Simulation summary

| crystal | case | functional | remark | result |
|---|---|---|---|---|
| a-InGaZnO4 | O atom (bonded to 1 In and 2 Ga; 2.56 Å from the defect) at an O vacancy holding one H (charge +1; as H on metal; the missing O was bonded to 3 In and 1 Ga; nearest metals In at 2.2 Å, Ga at 2.3 Å, In at 2.3 Å, In at 2.7 Å and Ga at 3.6 Å) | LAK on r²SCAN geometries | such values missed their lab check; a learned potential made the glass | oxygen-17 quadrupolar coupling C_Q 4.89 MHz |
| amorphous 5:1:3 indium-gallium-zinc oxide | O atom (bonded to 4 In; 3.73 Å from the defect) at an O vacancy holding one H (charge +1; as H on metal; the missing O was bonded to 2 In, 1 Ga and 1 Zn; nearest metals In at 2.0 Å, In at 2.2 Å, Zn at 2.5 Å, Ga at 2.8 Å and Zn at 3.6 Å) | HSE06 on r²SCAN geometries | such values missed their lab check; a learned potential made the glass; the structure isn't a minimum in HSE06; the sign means little, as η is near 1 | oxygen-17 quadrupolar coupling C_Q -2.60 MHz |
| indium gallium oxide (amorphous, 3 In per 1 Ga) | O atom (bonded to 4 In; 2.39 Å from the defect) at interstitial H (charge -1; as H on metal; nearest metals Ga at 1.7 Å, In at 1.7 Å, Ga at 2.6 Å, In at 2.9 Å and In at 3.4 Å) | DFT-r2SCAN | such values missed their lab check; a learned potential made the glass; usually not the lowest form at this charge; includes a lasting rearrangement of the glass | oxygen-17 quadrupolar coupling C_Q -2.09 MHz; EFG asymmetry parameter η 0.47 |
| amorphous 1:2:1 indium-gallium-zinc oxide | O atom (bonded to 4 In; 2.93 Å from the defect) at an O vacancy holding one H (charge -1; as H on metal; the missing O was bonded to 1 In, 2 Ga and 1 Zn; nearest metals Ga at 1.8 Å, In at 2.0 Å, In at 2.2 Å, Zn at 2.5 Å and In at 3.2 Å) | DFT-r2SCAN | such values missed their lab check; a learned potential made the glass; the structure isn't a minimum in HSE06; metals trap two of the electrons, and in HSE06 such forms are almost never as stable as charge +1 | oxygen-17 quadrupolar coupling C_Q 2.43 MHz; EFG asymmetry parameter η 0.56 |
| amorphous 3:1:1 indium-gallium-zinc oxide | O atom (bonded to 3 In at 2.06 to 2.14 Å), sample 1, generated by quenching, no defect introduced | DFT-r2SCAN | such values missed their lab check; a learned potential made the glass | oxygen-17 quadrupolar coupling C_Q 5.07 MHz; EFG asymmetry parameter η 0.57 |
| gallium zinc oxide (amorphous, 5 Ga per 1 Zn) | O atom (bonded to 2 Ga and 1 Zn; 3.93 Å from the defect) at interstitial H (charge -1; as H on metal; nearest metals Ga at 1.7 Å, Ga at 2.0 Å, Ga at 2.2 Å, Ga at 2.7 Å and Ga at 2.9 Å) | HSE06 on r²SCAN geometries | such values missed their lab check; a learned potential made the glass; usually not the lowest form at this charge | oxygen-17 quadrupolar coupling C_Q 4.92 MHz |
| amorphous 3:1:2 indium-gallium-zinc oxide | O atom (bonded to 3 In and 1 Zn; 3.91 Å from the defect) at interstitial H (charge -1; as a hydroxyl; nearest metals Ga at 2.3 Å, In at 2.7 Å, In at 2.7 Å, Zn at 3.1 Å and In at 3.2 Å) | HSE06 on r²SCAN geometries | such values missed their lab check; a learned potential made the glass; metals trap two of the electrons, and in HSE06 such forms are almost never as stable as charge +1; includes a lasting rearrangement of the glass | oxygen-17 quadrupolar coupling C_Q -1.85 MHz |
| amorphous 2:1:1 indium-gallium-zinc oxide | O atom (bonded to 1 In, 1 Ga and 1 Zn; 2.73 Å from the defect) at an O vacancy holding two H (charge +2; as one H on metal and a hydroxyl; the missing O was bonded to 1 In, 1 Ga and 1 Zn; nearest metals Ga at 1.8 Å, Zn at 2.1 Å, In at 2.1 Å, Ga at 3.0 Å and Zn at 3.6 Å) | HSE06 on r²SCAN geometries | such values missed their lab check; a learned potential made the glass; includes a lasting rearrangement of the glass | oxygen-17 quadrupolar coupling C_Q 3.87 MHz |
| amorphous In-Ga oxide (In:Ga = 2:1) | O atom (bonded to 2 In and 2 Ga; 3.59 Å from the defect) at an O vacancy holding one H (charge +1; as H on metal; the missing O was bonded to 3 In and 1 Ga; nearest metals In at 2.1 Å, Ga at 2.1 Å, In at 2.4 Å, In at 2.6 Å and In at 3.3 Å) | HSE06 on r²SCAN geometries | such values missed their lab check; a learned potential made the glass | oxygen-17 quadrupolar coupling C_Q 3.93 MHz |
| amorphous 5:1:6 indium-gallium-zinc oxide | O atom (bonded to 2 In and 2 Zn; 3.28 Å from the defect) at an O vacancy (charge 0; the missing O was bonded to 3 In and 1 Zn; nearest metals In at 1.5 Å, Zn at 1.8 Å, In at 2.3 Å, In at 2.9 Å and Zn at 3.3 Å) | DFT-r2SCAN | such values missed their lab check; a learned potential made the glass | oxygen-17 quadrupolar coupling C_Q -2.30 MHz; EFG asymmetry parameter η 0.67 |
| amorphous 10:1:1 indium-gallium-zinc oxide | O atom (bonded to 2 In and 1 Ga at 1.86 to 2.15 Å), sample 2, generated by quenching, no defect introduced | DFT-r2SCAN | such values missed their lab check; a learned potential made the glass | oxygen-17 quadrupolar coupling C_Q 4.10 MHz; EFG asymmetry parameter η 0.43 |
| amorphous In-Ga-Zn oxide (In:Ga:Zn = 4:2:3) | O atom (bonded to 3 In and 1 Zn; 3.10 Å from the defect) at interstitial H (charge -1; as H on metal; nearest metals In at 1.9 Å, In at 1.9 Å, Zn at 3.5 Å, Zn at 3.5 Å and In at 3.6 Å) | DFT-r2SCAN | such values missed their lab check; a learned potential made the glass; usually not the lowest form at this charge; includes a lasting rearrangement of the glass | oxygen-17 quadrupolar coupling C_Q -1.70 MHz; EFG asymmetry parameter η 0.84 |
| a-Ga2O3 | O atom (bonded to 3 Ga; 3.37 Å from the defect) at an O vacancy holding two H (charge 0; as two H on metals; the missing O was bonded to 4 Ga; nearest metals Ga at 1.8 Å, Ga at 2.1 Å, Ga at 2.2 Å, Ga at 2.3 Å and Ga at 3.2 Å) | DFT-r2SCAN | such values missed their lab check; a learned potential made the glass | oxygen-17 quadrupolar coupling C_Q 5.60 MHz; EFG asymmetry parameter η 0.38 |
| amorphous 2:2:1 indium-gallium-zinc oxide | O atom (bonded to 2 In and 1 Ga at 1.80 to 2.12 Å) (the lower in coupling of 2 such), sample 2, generated by quenching, no defect introduced | DFT-r2SCAN | such values missed their lab check; a learned potential made the glass | oxygen-17 quadrupolar coupling C_Q -3.72 MHz; EFG asymmetry parameter η 0.72 |